DFT results

chalcopyrite CuInSe2 in I-42d by PBE → crystal density 5.49 g/cm^3, formation energy with respect to competing phases -43 meV/atom, E$_{coh}$ 3.21 eV/atom, total density of states (TDOS) at E$_{F}$ 0.01 per eV per atom [observed: density 5.77 g/cm³ (chalcopyrite), cohesive energy 3.239 eV per atom (heat of atomization)]
Gd3CdN in Pm-3m by r2SCAN → crystal density 8.53 g/cm^3, formation energy with respect to competing phases -21 meV/atom, E$_{coh}$ 4.46 eV/atom, total density of states (TDOS) at E$_{F}$ 0.49 per eV per atom
rubidium iron fluoride Rb$_{7}$Fe$_{2}$F$_{11}$ in C2/c, No. 15 by r2SCAN+U → theoretical minimum direct band gap 2.89 eV
Rb4SnO4 in P-421c by PBE → ΔE$_{f}$ -1.42 eV/atom